DFT results

formula & symmetry & system & functional & remark & result \\
\hline
Zr4NbN4 & I4/m & (100) surface, 10.6 Å film & HSEsol & doubtful: it includes the strain energy of another functional's geometry & γ$_{surf}$ 2.37 J m-2 \\
Pb6SnSe4Te3 & Cm & neutral Se-on-Pb antisite (site 4 of 6), 42-atom cell & r2SCAN & - & average outward relaxation of the first-neighbor shell around the defect 0.049 Å; maximum change in position of a host atom 0.212 Å \\
TiCoNiZn & F-43m & - & PBEsol & - & electronic density of states near the Fermi level (within about 0.4 eV) 0.760 states/eV per atom \\
monoclinic indium gallium sulfide (In$_{2}$GaS$_{4}$) & #11 & - & rev-vdW-DF2 & - & electronic density of states near the Fermi level (within about 0.4 eV) 0.211 states/eV per atom; ΔE$_{mix}$ vs. R$\bar{3}$m In$_{3}$S$_{4}$ and R$\bar{3}$m Ga$_{3}$S$_{4}$ 13.08 meV/atom \\